[PBEsol] ReMoSe₄, nanosheet: lattice parameter along the a axis = 3.189 Å, b lattice parameter = 5.688 Å, avg. NN distance rNN = 2.504 Å, thickness d from the bottommost to the topmost atom = 3.586 Å, min. Se–1NN distance = 2.486 Å, longest Se bond length in the first coordination shell = 2.578 Å
[r²SCAN] CdPbS₂ (P3m1), P = 2 GPa: lattice parameter along the a axis = 4.125 Å, c lattice constant = 7.781 Å, mass density = 5.557 g/cm3, avg. NN distance rNN = 2.585 Å, min. S–1NN distance = 2.509 Å, longest S bond length in the first coordination shell = 2.745 Å
[LDA] Ti₂LaKO₆ (P4/mmm): lattice parameter along the a axis = 3.849 Å, c lattice constant = 7.743 Å, mass density = 5.353 g/cm3, avg. NN distance rNN = 2.072 Å, min. O–1NN distance = 1.883 Å, longest O bond length in the first coordination shell = 1.989 Å
[PBE+U] ReV₂O₆ (P4₂/mnm): lattice parameter along the a axis = 4.637 Å, c lattice constant = 9.260 Å
[PBE] Au₂Cs₂I₃Cl₃ (Fmm2), +2.4% strain applied along the [001] axis: lattice parameter along the a axis = 11.60 Å, b lattice parameter = 11.63 Å, c lattice constant = 11.80 Å, mass density = 4.784 g/cm3, avg. NN distance rNN = 2.793 Å, min. Au–1NN distance = 2.319 Å
[PBE] InAlAsN (Pmm2), -1.5% biaxial strain in the (001) plane: lattice parameter along the a axis = 3.246 Å, b lattice parameter = 3.981 Å, c lattice constant = 5.728 Å, mass density = 5.176 g/cm3, avg. NN distance rNN = 2.134 Å, min. Al–1NN distance = 1.897 Å
[PBE] TaBiCs₄F₁₂ (P3̄m1), -2% strain applied along the [11̄00] axis: lattice parameter along the a axis = 6.628 Å, c lattice constant = 10.98 Å, mass density = 4.513 g/cm3, avg. NN distance rNN = 2.298 Å, min. Cs–1NN distance = 2.846 Å, longest Cs bond length in the first coordination shell = 3.380 Å
[PBE] Al₃GaIn₂As₆ (Cm), +2% (010) biaxial strain: lattice parameter along the a axis = 18.47 Å, b lattice parameter = 4.113 Å, c lattice constant = 8.491 Å, mass density = 4.389 g/cm3, avg. NN distance rNN = 2.537 Å, min. Ga–1NN distance = 2.524 Å
[PBEsol] FeTaO4 (F222), +0.8% uniaxial strain along [100]: lattice parameter along the a axis = 5.453 Å, b lattice parameter = 5.454 Å, c lattice constant = 9.865 Å, mass density = 6.809 g/cm3, avg. NN distance rNN = 1.970 Å, min. Fe–1NN distance = 1.976 Å
[PBEsol] Li8WO6 (R-3): lattice parameter along the a axis = 5.370 Å, c lattice constant = 15.30 Å, mass density = 4.372 g/cm3, avg. NN distance rNN = 1.913 Å, min. Li–1NN distance = 1.863 Å, longest Li bond length in the first coordination shell = 2.542 Å
[PBE] Ni₂CoFe (Pmm2): lattice parameter along the a axis = 2.502 Å, b lattice parameter = 3.518 Å, c lattice constant = 5.076 Å, mass density = 8.628 g/cm3, avg. NN distance rNN = 2.483 Å, min. Ni–1NN distance = 2.473 Å
[LDA] AlGaSc₂O₆ (P6̄m2): lattice parameter along the a axis = 3.226 Å, c lattice constant = 11.50 Å, mass density = 4.529 g/cm3, avg. NN distance rNN = 1.921 Å, min. O–1NN distance = 1.841 Å, longest O bond length in the first coordination shell = 2.107 Å